Computed values

Calculations on NaAgLiSb (P63mc) (+1% biaxial strain in the (0001) plane, other dimensions held) with PBEsol0 yield a calculated smallest direct gap of 1.041 eV, a ΔE vs. the undeformed cell of 0.982 meV/atom and a mean in-plane stress σ_∥ (positive = tensile) of 0.957 GPa. Calculations on Ga8As5Sb3 (R3m) with DFT-HSE06 yield a calculated smallest direct gap of 0.180 eV. With r²SCANh, we obtain for Sr4Sn2TeSe5 (C2/m) a calculated smallest direct gap of 2.002 eV. Calculations on CdCN2 (I-42d) ((100) biaxial strain, ε = +0.75%) with DFT-PBEsol yield a calculated smallest direct gap of 2.844 eV.